Relaxed structures from a DFT study of atomic Cl adsorbed on Ni/Si-terminated NiSi(111) precovered with 3.5 N(CH3)2 per nm²

They can include metastable forms and reference structures, such as a clean host or a free molecule. Learned potentials proposed many of the starting structures, and made any amorphous part.

A slab (C8ClH24N4Ni42Si48), relaxed in rev-vdW-DF2 with the first 51 atoms held:
127
Lattice="12.2077 0 0 -3.6401 9.4845 0 0 0 25" pbc="T T F"
Si 10.925 0.632 6
Si 5.643 3.794 6
Si 0.36 6.955 6
Ni 10.224 2.833 6.214
Ni 4.942 5.995 6.214
Ni -0.341 9.156 6.214
Si 5.426 0.475 6.349
Si 0.144 3.637 6.349
Si 7.069 6.798 6.349
Si 1.746 1.488 6.425
Si 8.671 4.65 6.425
Si 3.389 7.811 6.425
Ni 3.874 2.291 6.56
Ni -1.409 5.453 6.56
Ni 5.516 8.614 6.56
Si 8.455 1.331 6.774
Si 3.172 4.492 6.774
Si -2.11 7.654 6.774
Ni 6.365 2.25 7.511
Ni 1.083 5.412 7.511
Ni 8.008 8.573 7.511
Ni -0.119 1.743 7.78
Ni 6.806 4.905 7.78
Ni 1.523 8.066 7.78
Si 9.998 2.662 8.517
Si 4.716 5.824 8.517
Si -0.567 8.985 8.517
Ni 2.372 1.702 8.731
Ni 9.297 4.863 8.731
Ni 4.015 8.025 8.731
Si 6.102 0.357 8.942
Si 4.499 2.505 8.866
Si 0.82 3.518 8.942
Si -0.783 5.667 8.866
Si 7.745 6.68 8.942
Si 6.142 8.828 8.866
Ni 8.229 1.16 9.077
Ni 2.947 4.321 9.077
Ni -2.336 7.483 9.077
Si 0.603 0.2 9.291
Si 7.528 3.361 9.291
Si 2.246 6.522 9.291
Ni 10.721 1.119 10.028
Ni 5.438 4.28 10.028
Ni 0.156 7.441 10.028
Ni 4.236 0.612 10.296
Ni -1.046 3.773 10.296
Ni 5.879 6.934 10.296
Si 2.147 1.531 11.033
Si 9.072 4.692 11.033
Si 3.789 7.854 11.033
Ni 6.708 0.57 11.245
Ni 8.366 6.893 11.24
Ni 1.416 3.731 11.256
Si 8.867 1.357 11.427
Si 5.152 2.39 11.436
Si 3.571 4.518 11.423
Si -0.137 5.554 11.459
Ni 2.035 6.307 11.528
Si -1.689 7.684 11.454
Si 6.814 8.708 11.479
Ni -3.238 9.469 11.54
Ni 7.315 3.168 11.564
Si 6.63 5.387 11.748
Si -0.33 2.208 11.772
Si 1.31 8.529 11.764
Ni 9.766 3.167 12.626
Ni 4.469 6.261 12.706
Ni -0.851 9.45 12.739
Ni 3.28 2.649 12.848
Ni -1.99 5.823 12.902
Ni 4.914 8.918 12.851
Si 6.493 0.25 13.594
Ni 5.767 2.497 13.616
Si 1.234 3.411 13.622
Ni 0.524 5.674 13.626
Si 8.173 6.625 13.616
Ni 7.375 8.864 13.691
Si 0.864 0.262 13.838
Si 2.548 6.646 13.81
Ni -0.581 1.938 13.945
Si 7.853 3.219 13.909
Ni 6.466 5.02 13.909
Ni 1.062 8.265 13.933
Si 9.474 1.208 13.981
Si 4.309 4.28 14.087
Si 4.148 1.05 14.319
Si -1.099 4.21 14.312
Si 5.809 7.288 14.331
Si -1.035 7.39 14.299
H 4.023 8.85 15.908
N -1.301 4.017 16.041
N -1.317 7.432 16.026
N 5.527 7.383 16.044
H 8.792 7.63 16.021
H 1.883 0.897 16.097
N 3.986 1.082 16.052
H 8.827 4.367 16.12
Cl 3.655 4.533 16.142
H 6.068 1.226 16.373
H 0.774 3.885 16.431
H 0.74 7.109 16.406
H 7.004 5.954 16.51
C 2.717 1.198 16.748
C 9.621 3.874 16.701
C -2.582 7.504 16.725
C 4.512 8.215 16.66
H 9.338 2.811 16.844
C 5.127 1.287 16.936
C -0.187 3.642 16.906
C 6.271 6.599 17.016
C -0.203 7.261 16.951
H 2.54 2.239 17.073
H -0.199 2.56 17.142
H 3.734 7.596 17.15
H 9.449 6.591 17.323
H 5.081 2.285 17.411
H -2.609 8.365 17.423
H 4.962 8.872 17.43
H 2.708 0.554 17.646
H 5.594 5.945 17.593
H -0.375 6.38 17.596
H -0.084 8.14 17.611
H 5.138 0.52 17.733
H 9.657 4.347 17.7
H 6.805 7.262 17.725
H -0.247 4.198 17.86

A slab (C8ClH24N4Ni42Si48), relaxed in rev-vdW-DF2 with the first 51 atoms held:
127
Lattice="12.2077 0 0 -3.6401 9.4845 0 0 0 25" pbc="T T F"
Si 10.925 0.632 6
Si 5.643 3.794 6
Si 0.36 6.955 6
Ni 10.224 2.833 6.214
Ni 4.942 5.995 6.214
Ni -0.341 9.156 6.214
Si 5.426 0.475 6.349
Si 0.144 3.637 6.349
Si 7.069 6.798 6.349
Si 1.746 1.488 6.425
Si 8.671 4.65 6.425
Si 3.389 7.811 6.425
Ni 3.874 2.291 6.56
Ni -1.409 5.453 6.56
Ni 5.516 8.614 6.56
Si 8.455 1.331 6.774
Si 3.172 4.492 6.774
Si -2.11 7.654 6.774
Ni 6.365 2.25 7.511
Ni 1.083 5.412 7.511
Ni 8.008 8.573 7.511
Ni -0.119 1.743 7.78
Ni 6.806 4.905 7.78
Ni 1.523 8.066 7.78
Si 9.998 2.662 8.517
Si 4.716 5.824 8.517
Si -0.567 8.985 8.517
Ni 2.372 1.702 8.731
Ni 9.297 4.863 8.731
Ni 4.015 8.025 8.731
Si 6.102 0.357 8.942
Si 4.499 2.505 8.866
Si 0.82 3.518 8.942
Si -0.783 5.667 8.866
Si 7.745 6.68 8.942
Si 6.142 8.828 8.866
Ni 8.229 1.16 9.077
Ni 2.947 4.321 9.077
Ni -2.336 7.483 9.077
Si 0.603 0.2 9.291
Si 7.528 3.361 9.291
Si 2.246 6.522 9.291
Ni 10.721 1.119 10.028
Ni 5.438 4.28 10.028
Ni 0.156 7.441 10.028
Ni 4.236 0.612 10.296
Ni -1.046 3.773 10.296
Ni 5.879 6.934 10.296
Si 2.147 1.531 11.033
Si 9.072 4.692 11.033
Si 3.789 7.854 11.033
Ni 6.723 0.565 11.228
Ni 1.437 3.737 11.207
Ni 8.342 6.911 11.282
Si 3.581 4.523 11.412
Si -0.116 5.551 11.441
Si -1.707 7.7 11.428
Si 6.786 8.725 11.401
Si 8.872 1.369 11.457
Si 5.174 2.386 11.474
Ni 0.382 0.047 11.611
Ni 7.335 3.151 11.553
Ni 2.035 6.338 11.559
Si -0.328 2.241 11.795
Si 6.591 5.365 11.771
Si 1.316 8.544 11.756
Ni 2.833 0.002 12.641
Ni 4.469 6.325 12.636
Ni 9.725 3.099 12.788
Ni -2.003 5.763 12.81
Ni 3.268 2.589 12.852
Ni 4.93 8.967 12.853
Si 6.516 0.286 13.578
Si 1.252 3.504 13.551
Ni 0.476 5.731 13.623
Si 8.15 6.511 13.618
Ni 7.388 8.731 13.569
Ni 5.747 2.522 13.678
Si 7.794 3.399 13.888
Si 4.186 4.354 13.927
Ni 6.331 5.068 13.949
Si 2.565 6.48 13.899
Ni 1.117 8.222 13.928
Ni -0.491 1.833 13.964
Si -1.054 7.516 13.992
Si -2.72 9.299 14.021
Si 9.551 0.999 14.269
Si -1.074 4.181 14.301
Si 5.776 7.324 14.315
Si 4.167 0.982 14.356
H 3.761 9.107 15.817
Cl 0.695 0.992 15.947
N 9.002 1.008 15.938
N -1.174 4.519 16.011
H 9 5.083 16.019
N 3.948 1.072 16.079
H 3.496 3.133 16.144
N 5.653 7.17 16.053
H 3.821 6.114 16.171
H 7.514 8.139 16.324
H 0.829 3.964 16.387
H 0.713 8.507 16.375
C 7.771 0.439 16.452
H 6.974 1.208 16.534
H 10.514 2.338 16.57
C 9.919 5.231 16.605
H -2.09 6.324 16.662
C 3.71 2.294 16.822
C 4.625 6.486 16.82
C -0.006 4.484 16.876
C 6.744 7.618 16.909
C 9.611 1.856 16.951
C 0.423 9.401 16.951
H 0.333 5.508 17.135
H 8.903 2.644 17.277
H 4.591 2.567 17.438
H 5.052 5.624 17.368
H 7.208 6.758 17.429
H 7.945 0.024 17.462
H 2.84 2.174 17.495
H -0.539 9.185 17.459
H 9.735 4.869 17.633
H 4.172 7.17 17.564
H 4.831 0.089 17.73
H 6.371 8.318 17.679
H 9.876 1.255 17.841
H -0.239 3.95 17.817

A slab (C8ClH24N4Ni42Si48), relaxed in rev-vdW-DF2 with the first 51 atoms held:
127
Lattice="12.2077 0 0 -3.6401 9.4845 0 0 0 25" pbc="T T F"
Si 10.925 0.632 6
Si 5.643 3.794 6
Si 0.36 6.955 6
Ni 10.224 2.833 6.214
Ni 4.942 5.995 6.214
Ni -0.341 9.156 6.214
Si 5.426 0.475 6.349
Si 0.144 3.637 6.349
Si 7.069 6.798 6.349
Si 1.746 1.488 6.425
Si 8.671 4.65 6.425
Si 3.389 7.811 6.425
Ni 3.874 2.291 6.56
Ni -1.409 5.453 6.56
Ni 5.516 8.614 6.56
Si 8.455 1.331 6.774
Si 3.172 4.492 6.774
Si -2.11 7.654 6.774
Ni 6.365 2.25 7.511
Ni 1.083 5.412 7.511
Ni 8.008 8.573 7.511
Ni -0.119 1.743 7.78
Ni 6.806 4.905 7.78
Ni 1.523 8.066 7.78
Si 9.998 2.662 8.517
Si 4.716 5.824 8.517
Si -0.567 8.985 8.517
Ni 2.372 1.702 8.731
Ni 9.297 4.863 8.731
Ni 4.015 8.025 8.731
Si 6.102 0.357 8.942
Si 4.499 2.505 8.866
Si 0.82 3.518 8.942
Si -0.783 5.667 8.866
Si 7.745 6.68 8.942
Si 6.142 8.828 8.866
Ni 8.229 1.16 9.077
Ni 2.947 4.321 9.077
Ni -2.336 7.483 9.077
Si 0.603 0.2 9.291
Si 7.528 3.361 9.291
Si 2.246 6.522 9.291
Ni 10.721 1.119 10.028
Ni 5.438 4.28 10.028
Ni 0.156 7.441 10.028
Ni 4.236 0.612 10.296
Ni -1.046 3.773 10.296
Ni 5.879 6.934 10.296
Si 2.147 1.531 11.033
Si 9.072 4.692 11.033
Si 3.789 7.854 11.033
Ni 1.431 3.73 11.232
Ni 8.347 6.901 11.249
Ni 6.709 0.568 11.273
Si 8.867 1.357 11.449
Si 5.154 2.39 11.446
Si 3.579 4.527 11.423
Si -1.699 7.68 11.426
Si 6.782 8.717 11.447
Ni 7.323 3.15 11.54
Si -0.113 5.547 11.467
Ni 2.04 6.314 11.536
Ni 0.388 0.004 11.557
Si -0.309 2.222 11.748
Si 6.61 5.377 11.754
Si 1.311 8.53 11.78
Ni 2.841 0.002 12.613
Ni 9.762 3.101 12.73
Ni 4.432 6.275 12.732
Ni -2.003 5.769 12.841
Ni 3.283 2.651 12.857
Ni 4.927 8.979 12.892
Si 6.514 0.273 13.639
Ni 5.781 2.515 13.629
Si 1.261 3.478 13.614
Si 8.152 6.583 13.613
Ni 7.401 8.82 13.618
Ni 0.479 5.725 13.658
Si 7.835 3.397 13.83
Si 2.519 6.625 13.842
Si 0.925 0.043 13.901
Ni -0.451 1.859 13.9
Ni 6.383 5.075 13.915
Si -1.088 7.535 13.994
Ni 1.059 8.283 13.964
Si 4.262 4.267 14.128
Si 4.14 1.056 14.305
Si 9.574 1.118 14.257
Si -1.069 4.141 14.303
Si 5.797 7.344 14.324
N 3.856 0.957 16.02
N 9.385 1.191 16.003
H 1.81 1.474 15.961
N -1.251 4.32 16.036
H 8.96 4.993 16.014
N 5.556 7.346 16.047
H 3.743 8.405 15.977
H 7.49 2.12 16.139
Cl 3.75 4.351 16.228
H 11.23 0.206 16.331
H 5.88 0.576 16.457
H 0.727 3.694 16.462
H 7.464 6.574 16.49
C 9.887 5.131 16.589
H -2.065 6.215 16.579
C 2.567 1.111 16.67
C 4.33 7.798 16.678
C 8.357 1.872 16.765
C 10.495 0.817 16.872
C -0.072 4.309 16.897
C 4.928 0.739 16.976
H 0.335 5.33 17.048
C 6.49 6.728 16.975
H 3.704 6.951 17.016
H 2.216 0.152 17.101
H 8.739 2.809 17.212
H 11.01 1.711 17.274
H 6.121 5.749 17.337
H 2.643 1.851 17.489
H 8.009 1.231 17.598
H 5.038 1.616 17.643
H 9.691 4.843 17.638
H 4.569 8.42 17.561
H 1.081 9.333 17.6
H 10.118 0.23 17.731
H -0.332 3.892 17.887
H 6.642 7.384 17.852

A slab (C8ClH24N4Ni42Si48), relaxed in rev-vdW-DF2 with the first 51 atoms held:
127
Lattice="12.2077 0 0 -3.6401 9.4845 0 0 0 25" pbc="T T F"
Si 10.925 0.632 6
Si 5.643 3.794 6
Si 0.36 6.955 6
Ni 10.224 2.833 6.214
Ni 4.942 5.995 6.214
Ni -0.341 9.156 6.214
Si 5.426 0.475 6.349
Si 0.144 3.637 6.349
Si 7.069 6.798 6.349
Si 1.746 1.488 6.425
Si 8.671 4.65 6.425
Si 3.389 7.811 6.425
Ni 3.874 2.291 6.56
Ni -1.409 5.453 6.56
Ni 5.516 8.614 6.56
Si 8.455 1.331 6.774
Si 3.172 4.492 6.774
Si -2.11 7.654 6.774
Ni 6.365 2.25 7.511
Ni 1.083 5.412 7.511
Ni 8.008 8.573 7.511
Ni -0.119 1.743 7.78
Ni 6.806 4.905 7.78
Ni 1.523 8.066 7.78
Si 9.998 2.662 8.517
Si 4.716 5.824 8.517
Si -0.567 8.985 8.517
Ni 2.372 1.702 8.731
Ni 9.297 4.863 8.731
Ni 4.015 8.025 8.731
Si 6.102 0.357 8.942
Si 4.499 2.505 8.866
Si 0.82 3.518 8.942
Si -0.783 5.667 8.866
Si 7.745 6.68 8.942
Si 6.142 8.828 8.866
Ni 8.229 1.16 9.077
Ni 2.947 4.321 9.077
Ni -2.336 7.483 9.077
Si 0.603 0.2 9.291
Si 7.528 3.361 9.291
Si 2.246 6.522 9.291
Ni 10.721 1.119 10.028
Ni 5.438 4.28 10.028
Ni 0.156 7.441 10.028
Ni 4.236 0.612 10.296
Ni -1.046 3.773 10.296
Ni 5.879 6.934 10.296
Si 2.147 1.531 11.033
Si 9.072 4.692 11.033
Si 3.789 7.854 11.033
Ni 1.431 3.73 11.232
Ni 8.347 6.901 11.248
Ni 6.708 0.568 11.274
Si 5.154 2.39 11.447
Si 3.58 4.527 11.423
Si -1.7 7.68 11.426
Si 6.782 8.717 11.448
Si 8.867 1.357 11.451
Ni 7.323 3.149 11.539
Si -0.113 5.547 11.466
Ni 2.04 6.315 11.536
Ni 0.387 0.003 11.556
Si -0.309 2.222 11.749
Si 6.611 5.376 11.754
Si 1.311 8.53 11.779
Ni 2.84 0.001 12.611
Ni 9.762 3.102 12.728
Ni 4.432 6.275 12.734
Ni -2.003 5.77 12.84
Ni 3.283 2.65 12.859
Ni 4.925 8.979 12.893
Si 6.511 0.271 13.64
Ni 5.78 2.514 13.63
Si 1.258 3.474 13.612
Si 8.153 6.585 13.611
Ni 7.401 8.822 13.619
Ni 0.479 5.723 13.656
Si 7.834 3.399 13.828
Si 2.519 6.625 13.842
Si 0.924 0.045 13.902
Ni -0.456 1.858 13.9
Ni 6.383 5.076 13.915
Si -1.09 7.536 13.996
Ni 1.057 8.281 13.962
Si 4.264 4.267 14.126
Si 4.136 1.054 14.308
Si 9.57 1.115 14.261
Si -1.07 4.142 14.302
Si 5.801 7.346 14.323
H 1.814 1.573 15.947
N 3.832 0.961 16.02
N 9.36 1.192 16.003
N -1.251 4.321 16.034
H 8.939 4.931 16.012
N 5.573 7.345 16.048
H 3.732 8.357 15.986
H 7.415 2.012 16.111
Cl 3.76 4.356 16.227
H 11.252 0.309 16.351
H 5.828 0.467 16.477
H 0.751 3.771 16.457
H 7.499 6.611 16.475
C 9.859 5.092 16.591
H -2.126 6.183 16.592
C 2.544 1.16 16.657
C 8.289 1.825 16.747
C 4.346 7.778 16.69
C 10.479 0.879 16.885
C -0.071 4.354 16.893
C 4.879 0.67 16.986
H 0.295 5.39 17.044
C 6.528 6.752 16.97
H 2.142 0.208 17.06
H 3.748 6.922 17.053
H 8.61 2.791 17.182
H 10.941 1.8 17.291
H 6.181 5.771 17.346
H 2.643 1.875 17.495
H 7.973 1.179 17.589
H 9.671 4.788 17.637
H 4.583 8.422 17.557
H 0.979 9.265 17.59
H 10.126 0.274 17.741
H 5.023 1.527 17.672
H 6.679 7.42 17.838
H -0.313 3.927 17.883

A slab (C8H24N4Ni42Si48), relaxed in rev-vdW-DF2 with the first 51 atoms held:
126
Lattice="12.2077 0 0 -3.6401 9.4845 0 0 0 25" pbc="T T F"
Si 10.925 0.632 6
Si 5.643 3.794 6
Si 0.36 6.955 6
Ni 10.224 2.833 6.214
Ni 4.942 5.995 6.214
Ni -0.341 9.156 6.214
Si 5.426 0.475 6.349
Si 0.144 3.637 6.349
Si 7.069 6.798 6.349
Si 1.746 1.488 6.425
Si 8.671 4.65 6.425
Si 3.389 7.811 6.425
Ni 3.874 2.291 6.56
Ni -1.409 5.453 6.56
Ni 5.516 8.614 6.56
Si 8.455 1.331 6.774
Si 3.172 4.492 6.774
Si -2.11 7.654 6.774
Ni 6.365 2.25 7.511
Ni 1.083 5.412 7.511
Ni 8.008 8.573 7.511
Ni -0.119 1.743 7.78
Ni 6.806 4.905 7.78
Ni 1.523 8.066 7.78
Si 9.998 2.662 8.517
Si 4.716 5.824 8.517
Si -0.567 8.985 8.517
Ni 2.372 1.702 8.731
Ni 9.297 4.863 8.731
Ni 4.015 8.025 8.731
Si 6.102 0.357 8.942
Si 4.499 2.505 8.866
Si 0.82 3.518 8.942
Si -0.783 5.667 8.866
Si 7.745 6.68 8.942
Si 6.142 8.828 8.866
Ni 8.229 1.16 9.077
Ni 2.947 4.321 9.077
Ni -2.336 7.483 9.077
Si 0.603 0.2 9.291
Si 7.528 3.361 9.291
Si 2.246 6.522 9.291
Ni 10.721 1.119 10.028
Ni 5.438 4.28 10.028
Ni 0.156 7.441 10.028
Ni 4.236 0.612 10.296
Ni -1.046 3.773 10.296
Ni 5.879 6.934 10.296
Si 2.147 1.531 11.033
Si 9.072 4.692 11.033
Si 3.789 7.854 11.033
Ni 6.712 0.57 11.242
Ni 8.36 6.888 11.249
Ni 1.413 3.73 11.265
Si 8.867 1.361 11.425
Si 3.572 4.511 11.427
Si 5.16 2.384 11.454
Si -0.141 5.554 11.453
Si -1.695 7.68 11.456
Si 6.812 8.707 11.478
Ni -3.241 9.468 11.544
Ni 7.312 3.169 11.562
Ni 2.03 6.33 11.571
Si -0.336 2.205 11.774
Si 6.616 5.38 11.754
Si 1.317 8.542 11.762
Ni 9.755 3.167 12.63
Ni 4.504 6.299 12.577
Ni -0.837 9.424 12.745
Ni 3.269 2.613 12.835
Ni 4.916 8.925 12.848
Ni -2.004 5.827 12.897
Si 6.503 0.252 13.606
Ni 5.739 2.517 13.64
Si 1.223 3.394 13.624
Ni 0.504 5.635 13.623
Si 8.157 6.617 13.627
Ni 7.362 8.852 13.697
Si 0.861 0.222 13.85
Ni -0.582 1.922 13.949
Si 7.833 3.24 13.894
Ni 6.41 5.029 13.922
Si 2.601 6.367 13.945
Ni 1.161 8.145 13.916
Si 9.47 1.209 13.977
Si 4.22 4.375 14.002
Si 4.177 0.973 14.3
Si -1.128 4.2 14.307
Si 5.772 7.277 14.322
Si -0.996 7.37 14.291
N 3.987 1.152 16.027
H 1.902 1.481 15.998
N -1.329 4.043 16.037
H 8.803 7.009 16.022
N 5.396 7.323 16.024
N -1.331 7.415 16.011
H 4.492 9.223 15.984
H 8.784 4.297 16.101
H 6.04 0.868 16.427
H 0.747 4.069 16.411
H 6.351 5.483 16.415
H 0.733 7.56 16.442
C 2.78 1.687 16.627
C 9.603 3.893 16.714
C -2.62 7.43 16.669
C 4.717 8.415 16.693
H 2.851 2.788 16.766
C 5.141 1.282 16.903
H 9.375 2.833 16.946
C -0.195 3.839 16.928
C 5.772 6.26 16.941
H -2.943 8.454 16.948
C -0.238 7.587 16.959
H 3.761 8.075 17.14
H 5.345 2.344 17.151
H -0.15 2.796 17.298
H 4.879 5.771 17.379
H -0.31 8.548 17.498
H 5.345 8.833 17.505
H 2.607 1.234 17.622
H -2.58 6.824 17.592
H 9.617 4.452 17.668
H -0.257 6.773 17.709
H -0.278 4.507 17.805
H 6.387 6.658 17.772
H 4.967 0.737 17.85
